Simulation summary

GdLuPd2 [#225] by r2SCAN => crystallographic density Dx 10.79 g/cm3, signed distance to the hull of all other phases (positive above) 38 meV atom⁻¹, atomization energy per atom 5.00 eV per atom, total DOS at the Fermi energy 0.55 per eV per atom
F3K2NSr2 [#166] by r2SCAN+rVV10 => enthalpy of formation -2.55 eV per atom
LaLiMgSb2 [#156] by r2SCAN => enthalpy of formation -1.02 eV per atom
CuFeO3SSr2 [#129] by r2SCAN => spin polarisation of the current along its most favourable direction 0.0 %, maximum altermagnetic spin splitting 0.00 eV, average AM spin splitting 0.000 eV
B4CaTa [#191] by PBE => enthalpy of formation -0.55 eV per atom
ZrOF2 [C2/m] by PBE => mean atomic volume 13.3 Å³ per atom
NiSc2 [#62] by r2SCAN => crystallographic density Dx 4.41 g/cm3, signed distance to the hull of all other phases (positive above) -10 meV atom⁻¹, atomization energy per atom 4.57 eV per atom, total DOS at the Fermi energy 1.05 per eV per atom
Heusler AlPt2Sc by the RPA on formation and cohesion (on PBEsol's orbitals) => random-phase-approximation (RPA) formation energy -1.15 eV per atom
LuPd2Si [Pnma] by PBE => bulk modulus K 133 GPa
La7Ir3 [P63mc] by r2SCAN => calculated E_gap 0.00 eV [observed: band gap = 0 eV (D10_2, a metal, no gap)]
Hg2MnO6Te [#148] by r2SCAN+U => total magnetic moment per atom 0.00 μB/atom
AgK2Sb [#63] by r2SCAN => crystallographic density Dx 3.74 g/cm3, signed distance to the hull of all other phases (positive above) -28 meV atom⁻¹, atomization energy per atom 2.29 eV per atom